Calculated properties

monoclinic HfO₂ (space group P2₁/c), Sc_Hf–Sc_Hf center, charge -1, spin 1/2, about C1 symmetry
functional: HSE06
remark: this charge is never the stable one
summed spin population Σρ(Hf): -0.01 electrons
summed spin population Σρ(O): 1.03 electrons
summed spin population Σρ(Sc): -0.02 electrons

HfZrO₄ (space group Pc), Si_Hf–V_O center, polar orthorhombic phase, Hf and Zr in alternate (001) planes, charge -1, spin 1/2, on the O site with 2 Hf and 1 Zr at a mean 2.11 Å, about C1 symmetry
functional: HSE06
summed spin population Σρ(Hf): 0.08 electrons
summed spin population Σρ(O): 0.31 electrons
summed spin population Σρ(Si): 0.47 electrons
summed spin population Σρ(Zr): 0.14 electrons